Calculated properties

Within HSE06, Mg1 Pd2 Pt1 (space group P4/mmm, no. 123) (remark: without LO-TO splitting) is found to have a highest-frequency Γ mode without LO–TO splitting of 255 cm⁻¹. Hf1 La2 Mg1 O6 (space group R-3, no. 148) (lattice fixed to that of MgLa₂GeO₆) was studied in r2SCAN+D3(BJ) (remark: without LO-TO splitting), where its highest-frequency Γ mode without LO–TO splitting equals 840 cm⁻¹. diamond (C) (applied [001]–[110] shear of +1.12%) was studied in PET-OMAD-S (machine-learned potential), where its lowest q = 0 optical phonon frequency ν_opt (minus sign if imaginary) equals 1257 cm⁻¹. Within PBEsol, Co1 Ge1 Ir1 Mn1 (space group F-43m, no. 216) (under 3 GPa pressure) is found to have a net spin moment of 1.25 μB/atom.